DFT results

DFT (PBEsol) predicts that Ta₄Nb₅Rh (No. 123) has an electronic DOS in a window of about ±0.2 eV centered on the Fermi energy of 1.051 states/eV per atom, a polycrystalline shear modulus in the Voigt-Reuss-Hill approximation of 49.95 GPa, a modulus of elasticity (Hill average) of 138.5 GPa, an elastic stiffness coefficient c11 of 270.7 GPa, an elastic stiffness coefficient c12 of 177.0 GPa and an elastic stiffness coefficient c13 of 162.6 GPa.